First-principles data

r²SCANh predicts that Zn16AsSe15 in Cm, monoclinic has a magnetic moment per atom of 0.00 Bohr magnetons per atom. RPBE gives the (0001) surface of Hf4BN2 in R-3m (remark: on (0001), with the saddle 1.81 eV below the gas) a RPBE energy barrier for dissociative chemisorption of CO(g) of 0.00 eV.